ScInSe₂ (R3̄m), neutral selenium vacancy (VSe)
functional: r2SCAN meta-GGA
change of the net moment by a vacancy: 0.00 μB

Ta₂NbAu₂ (I4/mmm)
functional: r2SCAN meta-GGA
bulk modulus: 203 GPa

LiIn₂I₃ (Pnma)
functional: HSE06 hybrid DFT
calculated least direct gap: 2.64 eV

SrMg₂O₃ (P3̄m1)
functional: r2SCAN, with faces that a learned potential relaxed and DFT didn't
formation energy of a 5 nm particle, from slabs that a learned potential relaxed and DFT didn't: -2.726 eV per atom

Sr₂PdZn (R3m)
functional: r2SCAN+rVV10
net moment: 0.00 μB/atom

TbIrPb (P6̄2m)
functional: r2SCAN meta-GGA
volume: 22.0 Å³/atom

orthorhombic TiNiSi
functional: r2SCAN meta-GGA
energy of formation: -0.87 eV/atom

(100)-oriented orthorhombic magnesium silicon nitride surface (Pna2₁)
functional: HSE06, as a correction to r2SCAN+rVV10
ionisation energy by HSE06 at the most stable face: 6.20 eV
electron affinity by HSE06: 0.63 eV

ScHf₄N₅ (R3̄m)
functional: the RPA on the rivals' mixture (on r2SCAN's orbitals)
energy above the rivals' mixture by the RPA: 19 meV per atom

Ca₂CdSe₃ (Cc)
functional: r2SCAN+rVV10
bulk modulus: 41 GPa

Hf2SnO6 (C2/m)
functional: a search for hops corrected in HSE06 (with a learned potential, which alone relaxed some or all structures)
migration barrier for interstitial Cu along the easiest path, by HSE06: 0.164 eV

bixbyite indium(III) oxide (Ia3̄)
functional: DD-RSH-CAM with spin-orbit coupling
calculated band gap: 3.68 eV
experiment: band gap 2.8 eV (indirect)